Q: What does DFT (PBEsol) give for SmLaSb2Te2 [P4mm] (-0.75% biaxial strain in the (100) plane)?
A: The cell volume per atom is 29.0 Å³/atom.

Task: estimate the DFT-LDA result for TaVSi4 [P2, #3] (+2% biaxial strain in the (100) plane) (remark: doubtful).
Answer: elastic strain energy 15.54 meV atom⁻¹